Calculations on Zr₄Hf₂C₃N₃ (space group No. 8) with DFT-r2SCAN yield a density of states N(E) averaged over approximately EF ± 0.4 eV of 0.243 states/eV per atom.
With revPBE, we obtain for MgTi2O4 (space group Fd-3m) (at 10 GPa) a density of states N(E) averaged over approximately EF ± 0.4 eV of 0.547 states/eV per atom.
Calculations on Ga₂Mo₃Ta₃C₄ (space group No. 156) with revTPSS yield a density of states N(E) averaged over approximately EF ± 0.4 eV of 0.423 states/eV per atom.
With DFT-r2SCAN, we obtain for TiMoN (space group Fdd2) a density of states N(E) averaged over approximately EF ± 0.4 eV of 0.687 states/eV per atom.
With DFT-PBEsol, we obtain for TiScN₂ (space group No. 123) a density of states N(E) averaged over approximately EF ± 0.4 eV of 0.276 states/eV per atom.
With DFT-PBEsol, we obtain for Ni₄CoSi₁₀ (space group No. 71) (+2.4% biaxial strain in the (001) plane, other dimensions held) a density of states N(E) averaged over approximately EF ± 0.4 eV of 0.249 states/eV per atom and a mean in-plane stress (negative in compression) of 8.013 GPa.
With DFT-PBE, we obtain for WNb₃O₈ (space group No. 10) (+2% biaxial strain in the (001) plane, other dimensions held) a density of states N(E) averaged over approximately EF ± 0.4 eV of 0.490 states/eV per atom, a strain energy of 14.13 meV/atom and a mean in-plane stress (negative in compression) of 9.476 GPa.
Calculations on Mo₃Ti₃C₂N₄ (space group No. 156) (on the lattice of Hf3Mo3C2N4) with DFT-r2SCAN yield a density of states N(E) averaged over approximately EF ± 0.4 eV of 0.468 states/eV per atom.
Calculations on Co7Si4 (space group P-6m2) (spins ferromagnetic) with DFT-r2SCAN (remark: doubtful: the average over energy may be far from the value at the Fermi level itself, and can even change the other way) yield a density of states N(E) averaged over approximately EF ± 0.4 eV of 0.824 states/eV per atom.
With AM05, we obtain for NiCu₂O₃ (space group No. 131) (-1.2% uniaxial strain along [110]) a density of states N(E) averaged over approximately EF ± 0.4 eV of 0.628 states/eV per atom.
With DFT-PBE, we obtain for AlMg₁₄Sb (space group No. 187) (-3.6% biaxial strain in the (10-10) plane) a density of states N(E) averaged over approximately EF ± 0.4 eV of 0.375 states/eV per atom and a mean in-plane stress (negative in compression) of -3.030 GPa.
With optB88-vdW, we obtain for Hf₅N₅O₂ (space group No. 12) a density of states N(E) averaged over approximately EF ± 0.4 eV of 0.112 states/eV per atom.
With DFT-r2SCAN, we obtain for Bi₂TaK₃O₉ (space group No. 123) (remark: doubtful) a density of states N(E) averaged over approximately EF ± 0.4 eV of 0.141 states/eV per atom.
With DFT-r2SCAN, we obtain for ordered TaHf₀.₅Ti₀.₅O₄ (space group No. 71) a density of states N(E) averaged over approximately EF ± 0.4 eV of 0.344 states/eV per atom, a DOS spin polarization near EF of 56.24 % and a largest local spin magnetic moment μ_spin of 0.797 Bohr magnetons.
With DFT (LDA), we obtain for Sn2SeTe3 (space group P-6m2) (on the lattice of Mo2SeTe3) a density of states N(E) averaged over approximately EF ± 0.4 eV of 0.632 states/eV per atom.
With PBEsol+D3(BJ)-ATM, we obtain for NbMo₃S₈ (space group No. 187) a density of states N(E) averaged over approximately EF ± 0.4 eV of 0.189 states/eV per atom.